Simulation summary

1. rhombohedral Rh2Pd3 intermetallic (space group R-3m), +1.6% uniaxial strain along [1-100]: mBEEF density of states N(E) averaged over approximately EF ± 0.2 eV 1.543 states/eV per atom
2. tetragonal Rb5AgO2Te (space group P4/mmm), on the lattice of Cs5AgO2Te: DFT-r2SCAN calculated lowest direct band-gap energy E_dir 1.370 eV